formula; space group; method; remark; result
SiGeN2O; P1, no. 1; DFT (PBEsol); -; average volume per atom 12.3 Å^3/atom
Sc2GeSe; R-3m, no. 166; HSE06 hybrid DFT; doubtful: it includes the strain energy of another functional's geometry; formation energy per atom -1.41 eV per atom